First-principles data

MoRu3Al2 (P4/mmm), (101) surface, 8.5 Å film
functional: vdW-DF3-opt2
density of electronic states g(E) within roughly 0.2 eV on either side of the Fermi level: 0.760 states/eV per atom

Hf2Zr3Rh3 (Immm), (100) surface, 8.5 Å film
functional: r²SCAN
density of electronic states g(E) within roughly 0.2 eV on either side of the Fermi level: 0.736 states/eV per atom

In2Pd4Ti3 (P-3m1, No. 164)
functional: r²SCAN
density of electronic states g(E) within roughly 0.2 eV on either side of the Fermi level: 0.771 states/eV per atom
spin polarization ratio near the Fermi energy: 15.43 %
max. atomic spin moment ms: 0.893 Bohr magnetons

r-Al2Ti(001) surface, 12.1 Å thick layer
functional: PBEsol
density of electronic states g(E) within roughly 0.2 eV on either side of the Fermi level: 0.488 states/eV per atom

Ge2TaZr2(100) surface (P4/mbm, No. 127), 10.4 Å thick layer
functional: PBEsol
density of electronic states g(E) within roughly 0.2 eV on either side of the Fermi level: 0.838 states/eV per atom

NaCl-type gadolinium phosphide
functional: r²SCAN
density of electronic states g(E) within roughly 0.2 eV on either side of the Fermi level: 0.062 states/eV per atom
spin polarization ratio near the Fermi energy: 75.27 %
max. atomic spin moment ms: 6.787 Bohr magnetons

WC-type HfS (P-6m2), (11-20) surface, 10.1 Å film
functional: HSE06
density of electronic states g(E) within roughly 0.2 eV on either side of the Fermi level: 0.505 states/eV per atom

La4Sc (I4/mmm, No. 139)
functional: MVS
density of electronic states g(E) within roughly 0.2 eV on either side of the Fermi level: 1.319 states/eV per atom

As2LaZn(100) surface (P4/nmm, No. 129), 8.1 Å thick layer
functional: rev-vdW-DF2
density of electronic states g(E) within roughly 0.2 eV on either side of the Fermi level: 0.191 states/eV per atom

MgAuCu2 (I4/mmm), (100) surface, 7.7 Å film
functional: r²SCAN
remark: doubtful
density of electronic states g(E) within roughly 0.2 eV on either side of the Fermi level: 0.304 states/eV per atom

AlCu4, (110)-cut slab, parent-cubic {210} orientation, thickness of about 12 Å, with replacement of the outermost copper by platinum
functional: HISS
density of electronic states g(E) within roughly 0.2 eV on either side of the Fermi level: 0.234 states/eV per atom

AuCuLa2 (Pmn21, No. 31)
functional: optB86b-vdW
density of electronic states g(E) within roughly 0.2 eV on either side of the Fermi level: 0.752 states/eV per atom